{"compound": "orthorhombic At1 Br1 Eu1", "space_group": "Pnma", "method": "r²SCAN+rVV10 shifted to the HSE06 gap", "refractive index for 589 nm light polarised parallel to the a-axis": 2.15, "refractive index along the b axis at 589 nm": 2.16, "RI at 589 nm (along c)": 2.14}
{"compound": "trigonal As2 K3 O8 Y1", "space_group": "P-3m1", "method": "r2SCAN", "VB1–VB2 splitting [eV]": 0.00}
{"compound": "Sr2PdSn8", "space_group": "P4/mmm", "method": "r2SCAN", "strontium 4d density of states at the Fermi energy per eV per strontium atom": 0.25, "palladium 4d density of states at the Fermi energy per eV per palladium atom": 0.21, "tin 5s density of states at the Fermi energy per eV per tin atom": 0.066, "tin 5p density of states at the Fermi energy per eV per tin atom": 0.31}
{"compound": "rhombohedral Lu1 Na1 S2", "space_group": "R-3m", "method": "HSE06", "calculated minimum direct band gap [eV]": 4.34, "bandgap calculated with spin–orbit coupling (SOC) [eV]": 3.23}
{"compound": "spinel Li2ZnMn3O8", "method": "r²SCAN+U", "magnetization [T]": 0.77, "experiment": "LiZn0.5Mn1.5O4 (alloy, spinel): saturation moment per atom 0.606 μB (4.2 K)"}
{"compound": "monoclinic C7H8O", "space_group": "P2_1", "method": "r²SCAN+rVV10", "n-type DOS effective mass [m0]": 3.1, "Nc at 300 K [cm⁻³]": 1.4e+20, "energy offset of the second conduction band from the first [eV]": 0.14, "hole effective mass [m0]": 2.7, "density of states effective mass of holes [m0]": 11, "NV (300 K) [cm⁻³]": 8.7e+20}
{"compound": "orthorhombic As1 Ge1 Rh2", "space_group": "Pmn2_1", "method": "r2SCAN", "Rh–As nearest-neighbor distance [Å]": 2.44, "Rh–Ge nearest-neighbor distance [Å]": 2.45}
{"compound": "Heusler Co2TiSn", "space_group": "Fm-3m", "method": "r2SCAN", "total DOS at the Fermi energy calculated with SOC [per eV per atom]": 0.21}